Computed values

- ordered NiP0.5As0.5 [Amm2]: PET-MAD-S 1.6 (machine-learned potential) volume per atom 13.2 Å³ per atom
- rhombohedral graphite (C) [R-3m]: rev-vdW-DF2 second-order elastic constant C44 5.54 GPa
- BiKO2 [R-3m]: rev-vdW-DF2 theoretical smallest direct gap 1.735 eV
- In3GaTe2Se2 [P3m1]: PET-OMAD-S+D3(BJ) (machine-learned potential) E_form -0.29 eV atom⁻¹